First-principles data

r²SCAN run on Sr5MgS6 in C2/m finished: crystal density = 3.491 g/cm^3, average nearest-neighbor distance = 2.872 Å, length of lattice vector a = 7.254 Å, unit cell dimension b = 12.57 Å, lattice constant c = 7.245 Å, conventional unit-cell parameter β = 109.5 deg
HSE run on AlN₆Sc₂Y₃ in P4/mmm, no. 123 finished: crystal density = 5.102 g/cm^3, average nearest-neighbor distance = 2.266 Å, length of lattice vector a = 3.310 Å, lattice constant c = 13.89 Å, average distance from the Al site to its 6 nearest neighbors = 2.284 Å
r²SCAN run on In₄LaY in F4̄3m, no. 216 finished: crystal density = 7.244 g/cm^3, average nearest-neighbor distance = 3.203 Å, length of lattice vector a = 8.573 Å, average distance from the In site to its 6 nearest neighbors = 3.031 Å
r²SCAN run on CdRuNiPb in F-43m finished: crystal density = 12.05 g/cm^3, average nearest-neighbor distance = 2.778 Å, length of lattice vector a = 6.416 Å, average distance from the Ru site to its 8 nearest neighbors = 2.778 Å